PBEsol predicts that the V_Zn[0] defect (14-fold site) in Pd₄Zn₂GaSn (P4/mmm) (periodic cell with 32 atoms) has a near-Fermi-level density of states (DOS, window half-width ≈ 0.4 eV) of 0.390 states/eV per atom.

HSE06 predicts that the Sn_As defect (site 5 of 6) in In₇As₆Sb (P1) (substitution level 1/12) has an energy of substitution of 1.63 eV.

PBEsol predicts that the Mg_Ga defect (site 1 of 4) in Ga₄PSb₃ (R3m) (substitution level 1/16) has an energy of substitution of 0.42 eV.

r2SCAN predicts that the Zn_Ga defect in chalcopyrite copper gallium ditelluride (I-42d) (substitution level 1/8) has an energy of substitution of 0.03 eV.

r2SCAN+SOC predicts that the (110) face of MgPtPdAl (F-43m) (17.4 Å thick layer) has a near-Fermi-level density of states (DOS, window half-width ≈ 0.2 eV) of 0.390 states/eV per atom.

HSE06 gives the (100) face of Sc₄GeO₈ (C2/m) (15.1 Å thick layer) a calculated minimum direct energy gap of 4.988 eV.

rMS-RPBEl predicts that the (010) face of InAl₄PAs₄ (Cm) (4.0 Å thick layer) has an E_vac − E_VBM of 5.63 eV.

PBEsol gives the (110) face of NiZnAl₄ (I4₁/amd) (8.2 Å thick layer) a calculated band-gap energy of 0.00 eV.

r2SCAN gives the Sc_K[0] defect in KScSeTe (R3m) (periodic cell with 28 atoms) an average displacement of first-nearest-neighbor atoms away from the defect site of -0.112 Å and a maximum atomic displacement in the host lattice of 0.114 Å.

HSE06 gives NaSi3Ge3 (Cmc21) a formation energy of 0.07 eV atom⁻¹.

WC predicts that the (100) surface of K2MgGeS4 (C2) (10.6 Å film) has a calculated minimum direct energy gap of 2.437 eV.

r2SCAN predicts that Sn substituting for Al in AgZn2AlS4 (I-42m) (1 in 4) has a length of lattice vector a of 5.549 Å, a lattice constant c of 10.88 Å, a doped-site bond distance d_avg, averaged over the 4 nearest neighbours of 2.555 Å and a lattice volume change on a per-atom basis of 2.775 %.